DFT results

At the r²SCAN level, an O atom (bonded to 2 Ga and 1 Zn; 3.91 Å from the defect) at an O vacancy (charge +2; the missing O was bonded to 1 Ga and 3 Zn; nearest metals Zn at 2.1 Å, Zn at 2.6 Å, Zn at 2.7 Å, Ga at 2.9 Å and In at 3.5 Å) in amorphous InGaZnO4 (remark: such values missed their lab check; a learned potential made the glass) shows a C_Q(¹⁷O) of 3.66 MHz and an EFG asymmetry parameter η of 0.69.